{"formula": "α-cristobalite SiO2(101) with 2.4 OSiMe3 and 2.4 OH per nm²", "case": "C atom (in C4F6; bonded to 2 F and C, and to C of the surface) of reacted hexafluorobutadiene (turned into C5H3F6 (with CH3 from the slab, on Si)), coverage 0.61 per nm²", "xc": "PBEsol ΔSCF on r2SCAN+rVV10 geometries", "remark": "not checked against measurements; one of several forms of this termination; other products may be lower", "core-level C 1s binding-energy shift (relative to C bonded to 2 F and C in gaseous C4F6) [eV]": -1.65}